{"formula": "(11-20) hexagonal strontium zinc fluoride Sr₄Zn₃F₁₄ surface", "sg": "P-62m", "case": "outermost layer F, subsurface F and 2 Zn, from the bulk band edges", "xc": "r2SCAN", "ionization energy [eV]": 8.36}
{"formula": "orthorhombic inverse perovskite Sr₃SiO", "case": "point defect V_Si, at the chemical potential limit most favorable to the defect", "xc": "r2SCAN+rVV10 with HSE06 band edges", "remark": "further charges may be stable", "formation energy with Fermi level at valence band top (charge +3) [eV]": 0.79, "formation energy with Fermi level at valence band top (charge +2) [eV]": 0.20, "formation energy with Fermi level at valence band top (charge +1) [eV]": 0.89, "formation energy with Fermi level at valence band top (charge 0) [eV]": 1.59}
{"formula": "garnet Y₃Al₅O₁₂", "sg": "Ia-3d", "case": "lithium hopping between interstitial positions, q = +1", "xc": "HSE06", "migration barrier (in all three dimensions) [eV]": 0.27}
{"formula": "tetragonal YbPO₄ (ytterbium orthophosphate)", "sg": "I4₁/amd", "case": "(1 0 0) surface plane, outermost layer O, subsurface YbPO₂", "xc": "r2SCAN", "surface energy [J/m²]": 0.76}
{"formula": "inverse spinel zinc orthostannate", "sg": "P4₁22", "case": "point defect Oᵢ", "xc": "r2SCAN with HSE06 band edges", "remark": "further charges may be stable", "transition level above valence band (+1/0) [eV]": 1.09, "transition level below conduction band (+1/0) [eV]": 2.17, "transition level above valence band (0/-2) [eV]": 3.01, "transition level below conduction band (0/-2) [eV]": 0.25}
{"formula": "SrTeO4", "sg": "Pbcn", "case": "N on O's site, site 8d at 0.19 0.46 0.57", "xc": "r2SCAN with HSE06 band edges", "transition level above valence band (+1/0) [eV]": 0.18, "transition level below conduction band (+1/0) [eV]": 4.14, "transition level above valence band (0/-1) [eV]": 2.29, "transition level below conduction band (0/-1) [eV]": 2.03}
{"formula": "CuAlSeS", "sg": "I212121", "case": "(110) surface, ending in CuAlSe2 over CuAlS2, from the bulk band edges", "xc": "r2SCAN", "ionization energy [eV]": 5.49}
{"formula": "cubic Al₈SbAs₇", "sg": "F-43m", "case": "point defect Cr_Al, at (0.13, 0.13, 0.13) on a 16e lattice site", "xc": "HSE06", "emission width at 300 K (hole capture at charge -1) [eV]": 0.22}